Computed values

Sr2YAg5S6 in C2/m by r²SCAN → distance to the next valence band 0.11 eV
Rb2Al2Si3O10 in Fdd2 by r²SCAN → distance to the next valence band 0.00 eV
C15H14N2OSe in P-1, triclinic by r2SCAN+rVV10 → distance to the next valence band 0.05 eV
Ca2RuP4 in Pbca, orthorhombic by r²SCAN → distance to the next valence band 0.00 eV
SrGaAlSe4 in P4/nbm, tetragonal by r2SCAN+rVV10 → distance to the next valence band 0.00 eV
C15H14O5S in P-1, triclinic by r2SCAN+rVV10 → distance to the next valence band 0.28 eV
BaBiGaO4 in P21/m, monoclinic by r²SCAN → distance to the next valence band 0.00 eV
NaTlO2 in R-3m, rhombohedral by r²SCAN → distance to the next valence band 0.00 eV
RbZn(HSeO3)2Cl in P2/c by r²SCAN → distance to the next valence band 0.00 eV
RbAlSiO4 in P63, hexagonal by r²SCAN → distance to the next valence band 0.00 eV
C14H11FN2OS in P-1, triclinic by r2SCAN+rVV10 → distance to the next valence band 0.17 eV
MgHf(SO4)3 in R3c, rhombohedral by r²SCAN → distance to the next valence band 0.00 eV
RbTlS3 in P21, monoclinic by r2SCAN+rVV10 → distance to the next valence band 0.00 eV
CsLiZn2H6 in C2/c by r²SCAN → distance to the next valence band 0.39 eV
SrAsS3 in P21/c, monoclinic by r2SCAN+rVV10 → distance to the next valence band 0.00 eV
C8H8O4F2 in P-1, triclinic by r2SCAN+rVV10 → distance to the next valence band 0.94 eV
C10H8ClN in Pca21 by r2SCAN+rVV10 → distance to the next valence band 0.00 eV
RbCaZrF7 in Cmcm, orthorhombic by r²SCAN → distance to the next valence band 0.00 eV
Na2Cd(SO4)2 in C2/c, monoclinic by r²SCAN → distance to the next valence band 0.00 eV
DyTmO2(CN2) in P3m1, trigonal by r²SCAN → distance to the next valence band 0.00 eV
RbCdSbF6 in P3 by r²SCAN → distance to the next valence band 1.57 eV
RbLiThO3 in Cmcm, orthorhombic by r²SCAN → distance to the next valence band 0.18 eV
Rb2SrSn2S4 in C2/m, monoclinic by r2SCAN+rVV10 → distance to the next valence band 1.40 eV
BaSrPdF6 in Aea2 by r²SCAN → distance to the next valence band 0.00 eV